First-principles data

Nb4CNS2 (No. 164) / GGA-PBE / bulk modulus: 192 GPa
zinc-blende CdSe (F-43m) / GGA-PBE / bulk modulus: 46 GPa; vs experiment: CdSe (P63mc): bulk modulus = 53.2 GPa (ultrasonics)
BeZn3S3Se (No. 160) / PET-MAD-S 1.6 (machine-learned potential) / bulk modulus: 75 GPa
Hf4CN3 (No. 139) / MACE-MPA-0 (machine-learned potential) / bulk modulus: 299 GPa
Hg4S2SeTe (No. 8) / MACE-MPA-0 (machine-learned potential) / bulk modulus: 40 GPa
In2PAs (P3m1) / GGA-PBEsol / bulk modulus: 60 GPa
Ti2Pt2GeSi (R3m) / MACE-MPA-0+D3(BJ) (machine-learned potential) / bulk modulus: 185 GPa
CaMg3Cl8 (No. 12) / PBE+D3(BJ) / bulk modulus: 20 GPa
Sn3Si8Ge (No. 157) / MACE-MPA-0 (machine-learned potential) / bulk modulus: 69 GPa
Nb6BiSb (No. 200) / GGA-PBE / bulk modulus: 165 GPa
InGaAl2O6 (No. 8) / MACE-MPA-0 (machine-learned potential) / bulk modulus: 152 GPa
zinc-blende cuprous iodide / GGA-PBEsol / bulk modulus: 49 GPa; vs experiment: bulk modulus = 35.5 GPa